First-principles data

compound  symmetry  system  functional  remark  ¹¹⁹Sn isotropic hyperfine parameter [MHz]  axial component b of the tin-119 hyperfine tensor (A∥ = A_iso + 2b) [MHz]
rutile SnO2  -  zinc-for-tin substitution neighboring an oxygen vacancy, charge +1, spin 1/2, about Cs symmetry, nucleus: Sn with 6 O at 1.99 to 2.17 Å, 2.17 Å from the atom with the most spin  hybrid DFT (HSE06)  the isotropic part lacks core polarization  126  6.41
monoclinic HfO2  P21/c  Sc on Hf's site next to Sn on Hf's site, charge 0, spin 1/2, about C1 symmetry, nucleus: Sn with 7 O at 2.03 to 2.42 Å, part of the defect, 5.83 Å from the atom with the most spin  hybrid DFT (HSE06)  the isotropic part lacks core polarization  2.51  -0.12